InP(110) + 12.2 H/nm² (adsorbed on the bare surface), 1.47 nm² slab cell | r2SCAN+rVV10 (remark: a rebuilt layer, which a real surface needn't reach; from a provisional projection) | mean ICOHP of the intact In–P back bonds before modification, for surface In bonded to 1 H of the added atoms -4.78 eV | final-state average ICOHP of the unbroken back bonds to P of surface In atoms having 1 added H neighbors -4.28 eV